Calculated properties

PET-OMAD-S (machine-learned potential) predicts that a (0 0 1)-oriented surface of B20 CoSi in #198 (thickness t = 6.6 Å) has a surface formation energy of 2.20 J m-2. r2SCAN gives a (1 1 0)-oriented surface of chalcopyrite CuInS2 in #122 (thickness t = 7.8 Å) a surface formation energy of 0.52 J m-2. LDA predicts that a (1 0 0)-oriented surface of AlNaSi in #129 (thickness t = 8.1 Å) has a surface formation energy of 0.75 J m-2. PBEsol gives a (11-20)-oriented surface of Cd3MgSSe3 in #160 (thickness t = 8.5 Å) a surface formation energy of 0.38 J m-2. PBEsol gives a (0 0 1)-oriented surface of GeSi3Ti2 in #13 (thickness t = 4.3 Å) a surface formation energy of 1.90 J m-2. PET-OMAD-S (machine-learned potential) predicts that a (1 1 0)-oriented surface of cubic Li2S (thickness t = 6.1 Å) has a surface formation energy of 0.58 J m-2. PBEsol gives a (1 0 0)-oriented surface of CoCu in #12 (thickness t = 16.2 Å) a surface formation energy of 2.04 J m-2. AM05 predicts that the (11-20) surface of LiVO2 in R-3m (6.9 Å film) has a surface formation energy of 1.62 J m-2. MACE-MPA-0+D3(BJ) (machine-learned potential) gives a (1 0 0)-oriented surface of GeHfO4 in #65 (thickness t = 6.5 Å) a surface formation energy of 0.83 J m-2. LDA gives a (1 0 1)-oriented surface of PtRh in #123 (thickness t = 11.3 Å) (remark: doubtful: it includes the strain energy of another functional's geometry) a surface formation energy of 2.33 J m-2. vdW-DF-cx gives a (1 0 0)-oriented surface of CoHfNiSi2 in #119 (thickness t = 7.5 Å) a surface formation energy of 2.80 J m-2. PBE predicts that the (110) surface of CoNiAl2 in P4/mmm (11.9 Å film) (remark: doubtful: it includes the strain energy of another functional's geometry) has a surface formation energy of 1.70 J m-2. MACE-MPA-0 (machine-learned potential) predicts that a (0 1 0)-oriented surface of C54 Ge2Ti in #70 (thickness t = 10.7 Å) has a surface formation energy of 1.36 J m-2. SevenNet-l3i5 (machine-learned potential) predicts that a (0 1 0)-oriented surface of GeMoSi3W in #38 (thickness t = 4.6 Å) has a surface formation energy of 1.23 J m-2. PET-OMat-S (machine-learned potential) predicts that the (10-10) surface of Ni3C in R-3c (3.9 Å film) has a surface formation energy of 2.25 J m-2. AM05 predicts that a (10-10)-oriented surface of wurtzite AlSb (thickness t = 7.5 Å) (remark: doubtful: it includes the strain energy of another functional's geometry) has a surface formation energy of 0.52 J m-2.